At the r2SCAN+rVV10 level, the band of the symmetric N-C stretch of CH3 bonded to N (3 modes per cell) at the reacting site after the step Hf-O-H* + Hf(NMe2)4 → Hf-O-Hf(NMe2)3* + HNMe2 (earlier: HfCl4 binds at O-H and loses Cl as HCl, then H2O replaces the grafted group's Cl with OH, releasing HCl (three times)) on OH-terminated α-cristobalite SiO2(101) with 4.9 single Si-OH groups per nm² (1.6 nm² cell) (remark: such values missed their lab check in r2SCAN+rVV10; the product may have lower forms) shows an intensity-weighted band centre (harmonic) of 979 cm-1 and a harmonic vibrational frequency upon H-to-D isotopic substitution of 843 cm-1.